Calculated properties

r²SCAN-D4//ωB97X-D3(BJ) run on gas-phase dissociation LaH(OiPr)2 → LaH(OiPr) + OiPr (remark: not checked against measurements) finished: dissociation energy at 0 K = 4.61 eV
PBE0-D3(BJ)//ωB97X-D3(BJ) run on gas-phase dissociation Fe(CO)4(NMe3) → Fe(CO)4 + NMe3 (remark: not checked against measurements; the double hybrid and the other functionals disagree; a ground state's spin is unsure) finished: dissociation energy at 0 K = 1.00 eV
B2GP-PLYP-D3(BJ)//ωB97X-D3(BJ) run on gas-phase dissociation Mo(vtms)(CO)4 → Mo(vtms)(CO)3 + CO, vtms: vinyltrimethylsilane (remark: not checked against measurements; a structure keeps a stray imaginary mode) finished: dissociation energy at 0 K = 1.34 eV
PBE0-D3(BJ)//ωB97X-D3(BJ) run on gas-phase dissociation NiH(iPr-amd) → Ni(iPr-amd) + H, iPr-amd: N,N'-diisopropylacetamidinato (remark: not checked against measurements) finished: dissociation energy at 0 K = 2.58 eV
r²SCAN-D4//ωB97X-D3(BJ) run on gas-phase dissociation Pt(CO)3(py) → Pt(CO)2(py) + CO, py: pyridine (remark: not checked against measurements) finished: dissociation energy at 0 K = 0.89 eV
PBE0-D3(BJ)//ωB97X-D3(BJ) run on the gas-phase dissociation NbCl5(NHMe2) → NbCl5 + HNMe2 (remark: not checked against measurements) finished: dissociation energy at 0 K = 1.16 eV
B2GP-PLYP-D3(BJ)//ωB97X-D3(BJ) run on the gas-phase dissociation TeCl(NHtBu) → Te(NHtBu) + Cl (remark: not checked against measurements) finished: dissociation energy at 0 K = 2.70 eV
CCSD(T)//ωB97X-D3(BJ) run on the gas-phase dissociation Mo(EtCp)H2 → Mo(EtCp)H + H (remark: not checked against measurements; a ground state's spin is unsure) finished: dissociation energy at 0 K = 2.76 eV
CCSD(T)//ωB97X-D3(BJ) run on CoCl(CO)3(g) dissociating to CoCl(CO)2(g) and CO(g) (remark: not checked against measurements; some of this molecule's thresholds have a large triples correction; a ground state's spin is unsure) finished: dissociation energy at 0 K = 1.05 eV
PBE0-D3(BJ)//ωB97X-D3(BJ) run on gas-phase dissociation CoCp(NCMe) → CoCp + MeCN, NCMe: acetonitrile (remark: not checked against measurements; a ground state's spin is unsure) finished: dissociation energy at 0 K = 1.57 eV
PBE0-D3(BJ)//ωB97X-D3(BJ) run on gas-phase dissociation Sc(OH)(OiPr)2 → Sc(OH)(OiPr) + OiPr (remark: not checked against measurements) finished: dissociation energy at 0 K = 4.77 eV
ωB97M-V//ωB97X-D3(BJ) run on the gas-phase dissociation ScCl3(PMe3) → ScCl2(PMe3) + Cl (remark: not checked against measurements) finished: dissociation energy at 0 K = 5.35 eV
r²SCAN-D4//ωB97X-D3(BJ) run on Nb(CF3)Cl4(g) dissociating to NbCl4(g) and CF3(g) (remark: not checked against measurements) finished: dissociation energy at 0 K = 1.52 eV
ωB97M-V//ωB97X-D3(BJ) run on gas-phase dissociation Hf(NiPr2)(OMe)3 → Hf(NiPr2)(OMe)2 + OCH3 (remark: not checked against measurements) finished: dissociation energy at 0 K = 5.15 eV
r²SCAN-D4//ωB97X-D3(BJ) run on gas-phase dissociation Cu(acac)(PMe3) → Cu(PMe3) + acac, acac: acetylacetonato (remark: not checked against measurements) finished: dissociation energy at 0 K = 4.41 eV
CCSD(T)//ωB97X-D3(BJ) run on vapor-phase elimination of atomic Br from TaClBr4 to give TaClBr3 (remark: not checked against measurements) finished: dissociation energy at 0 K = 2.83 eV
CCSD(T)//ωB97X-D3(BJ) run on vapor-phase elimination of atomic F from CHF2CF2CHF2 to give CHF2CF2CHF, parent molecule: 1,1,2,2,3,3-hexafluoropropane (remark: not checked against measurements) finished: dissociation energy at 0 K = 5.02 eV
CCSD(T)//ωB97X-D3(BJ) run on vapor-phase elimination of atomic H from MgH(NiPr2) to give Mg(NiPr2) (remark: not checked against measurements) finished: dissociation energy at 0 K = 3.03 eV
ωB97M-V//ωB97X-D3(BJ) run on gas-phase dissociation Zr(OMe)4(NHMe2) → Zr(OMe)4 + HNMe2 (remark: not checked against measurements) finished: dissociation energy at 0 K = 0.71 eV
PBE0-D3(BJ)//ωB97X-D3(BJ) run on gas-phase dissociation SeMePh → SePh + CH3 (remark: not checked against measurements) finished: dissociation energy at 0 K = 2.47 eV
B2GP-PLYP-D3(BJ)//ωB97X-D3(BJ) run on PH2(NiPr2)(g) dissociating to PH2(g) and NiPr2(g) (remark: not checked against measurements) finished: dissociation energy at 0 K = 2.69 eV
PBE0-D3(BJ)//ωB97X-D3(BJ) run on gas-phase dissociation WHEt5 → WEt5 + H (remark: not checked against measurements) finished: dissociation energy at 0 K = 2.03 eV